{"formula": "(-111) surface of monoclinic HfO2, hydroxylated with 2.3 terminal and 2.3 bridging OH per nm²", "case": "reaction O-H* + O-SiH(NMe2)2* → (O)2SiH(NMe2)* + HNMe2 (later ligand exchange; following O-H* + SiH(NMe2)3 → O-SiH(NMe2)2* + HNMe2; the grafted Si is bonded to one O of the surface), 1.31 nm² surface cell", "xc": "transition-state theory on RPBE//r2SCAN+rVV10", "remark": "r2SCAN+rVV10 missed its lab check on barriers; a higher saddle may lie on the way; other bonds change too", "log₁₀(k/s⁻¹) for barrier crossing at 100 °C": -0.4, "log₁₀(k/s⁻¹) for barrier crossing at 200 °C": 2.6, "log₁₀(k/s⁻¹) for barrier crossing at 300 °C": 4.5, "log₁₀(k/s⁻¹) for barrier crossing at 400 °C": 5.9}